Calculated properties

| compound | symmetry | functional | K0 [GPa] |
|---|---|---|---|
| Ba2YAu5S6 | C2/m | PBEsol | 56 |